First-principles data

triclinic Ga8Te2Se5S in No. 1, As_{Te} (site 2 of 2), 1 of 4 replaced | r2SCAN+D3(BJ)-ATM (remark: doubtful: it includes the strain energy of another functional's geometry) | substitution energy E_sub 0.76 eV
Ti8C5 in R-3m, Mn substituting for Ti (3-fold site), 1 in 16 | PBEsol | substitution energy E_sub 1.16 eV
L12 MnPt3 in No. 221, Ge_{Pt}, 1 of 24 replaced | PBEsol | substitution energy E_sub -0.49 eV
Mg2LaZn3 in P6/mmm, Cu substituting for Mg, 1 in 12 | PET-MAD-S 1.6 (machine-learned potential) | substitution energy E_sub -0.18 eV